compound  space group  functional  mass per unit volume [g/cm³]  ⟨d_NN⟩ [Å]  a [Å]  unit-cell parameter c [Å]  average distance from the Ge site to its first coordination shell [Å]
CaSc2Ge2  No. 99  PBEsol  3.109  2.682  4.809  6.357  2.705